At the LAK on r2SCAN geometries level, bulk BAs (F-43m) in which Zn substitutes for 6.25% of the B (N_Zn = 2.3×10²¹ cm⁻³) (periodic neutral impurities, r2SCAN lattice of the undoped host, spin-orbit coupling neglected) (remark: not checked against measurements) shows a VBM energy of the doped crystal relative to the pristine VBM, after alignment at the host cores of 0.428 eV, a spectral weight retained by the valence band edge of 80 %, a projection of the VBM state onto Zn of 8.3 %, a shift of the conduction band minimum on doping, referenced to the host atomic cores of 0.156 eV, a conduction-band-edge spectral weight after doping of 95 % and a percentage contribution of zinc to the conduction band minimum (CBM) of 3.4 %.